First-principles data

BaSrCo4O8 (P-3, trigonal), +1.5% uniaxial strain along [0001] / PBEsol+SOC / magnetic moment per atom 0.00 Bohr magnetons per atom
FePt3Cd2 (P4/mmm, tetragonal) / DFT (LDA) / magnetic moment per atom 0.58 Bohr magnetons per atom
Co3Fe (Pmmn, orthorhombic) / DFT-HSE06 / magnetic moment per atom 2.17 Bohr magnetons per atom
VFe8 (I4/mmm, tetragonal) / DFT-PBEsol (remark: doubtful) / magnetic moment per atom 1.75 Bohr magnetons per atom
C12H12Br2Cl2CuN2 (P-1), -1.5% biaxial strain in the (001) plane / DFT (LDA) / magnetic moment per atom 0.03 Bohr magnetons per atom
Cr2TaNbC4 (P2/m, monoclinic) / DFT (LDA) / magnetic moment per atom 0.36 Bohr magnetons per atom
Ru6Cu2IrCo6 (Cm, monoclinic) / DFT-r2SCAN (remark: not the ground state; doubtful: two programs disagree under PBEsol) / magnetic moment per atom 1.13 Bohr magnetons per atom
RhCo7 (Fm-3m, cubic), +4.5% biaxial strain in the (001) plane, other dimensions held / DFT-PBEsol / magnetic moment per atom 1.60 Bohr magnetons per atom
RePtS3Se (P3m1, trigonal), on the lattice of TaPtS3Se / DFT (LDA) / magnetic moment per atom 0.11 Bohr magnetons per atom
Ti2ZrMoSe8 (P2/m) / DFT (LDA) / magnetic moment per atom 0.00 Bohr magnetons per atom
MnRhCoAl (F-43m, cubic) / LDA+SOC / magnetic moment per atom 1.01 Bohr magnetons per atom
Ni2Fe3Co2 (Imm2, orthorhombic) / DFT-HSE06 / magnetic moment per atom 2.02 Bohr magnetons per atom
YCrO3 (Pnma, orthorhombic), -0.8% uniaxial strain along [100] / DFT-HSE06 (remark: not the ground state) / magnetic moment per atom 0.60 Bohr magnetons per atom
CdMnSe2 (R3m) / DFT-r2SCAN (remark: not the ground state) / magnetic moment per atom 1.25 Bohr magnetons per atom
LaCoGe (P4/nmm, tetragonal), -1.5% biaxial strain in the (001) plane / PBEsol+SOC / magnetic moment per atom 0.10 Bohr magnetons per atom
NiTaF6 (Fm-3m, cubic), on the lattice of PdTaF6 / r2SCAN+rVV10 / magnetic moment per atom 0.13 Bohr magnetons per atom
In2MnZr2S6 (C2/m) / DFT-r2SCAN / magnetic moment per atom 0.45 Bohr magnetons per atom
Mn6Co7 (R-3m, rhombohedral), at 4 GPa / DFT-PBEsol (remark: doubtful: the cells may be in different spin or electronic states, so their differences needn't come from the stated change) / magnetic moment per atom 0.37 Bohr magnetons per atom
RhPtNiGa (F-43m, cubic) / DFT-HSE06 / magnetic moment per atom 0.33 Bohr magnetons per atom
Sc3FeO6 (R-3) / DFT-r2SCAN (remark: not the ground state) / magnetic moment per atom 0.50 Bohr magnetons per atom
MnSe (P-3m1), +2% biaxial strain in the (0001) plane, other dimensions held / LDA (VWN) / magnetic moment per atom 0.00 Bohr magnetons per atom
C4H24Cl2N8NiO8Te4 (P-1) / r2SCAN+rVV10 / magnetic moment per atom 0.04 Bohr magnetons per atom
YbRuO3 (Pnma, orthorhombic) / DFT-HSE06 / magnetic moment per atom 0.40 Bohr magnetons per atom
Ta3Co7FeAl (P3m1) / DFT-PBEsol / magnetic moment per atom 0.22 Bohr magnetons per atom